DFT results

With HSE06 on r2SCAN geometries, we obtain for an O atom (bonded to 4 Zn; 3.10 Å from the defect) at an O vacancy holding one H (charge +1; as H on metal; the missing O was bonded to 2 In and 2 Zn; nearest metals Zn at 1.9 Å, In at 2.0 Å, In at 2.2 Å, Zn at 2.4 Å and Zn at 3.0 Å) in amorphous oxide with a metal composition of In:Ga:Zn = 5:1:6 (remark: such values missed their lab check; a learned potential made the glass) a ¹⁷O QCC (C_Q) of -1.58 MHz.
Calculations on an O atom (bonded to 2 In, 1 Ga and 1 Zn at 1.88 to 2.26 Å) in amorphous oxide with a metal composition of In:Ga:Zn = 2:2:1 (melt-quench model no. 2, without defects) with LAK on r2SCAN geometries (remark: such values missed their lab check; a learned potential made the glass) yield a ¹⁷O QCC (C_Q) of -2.18 MHz.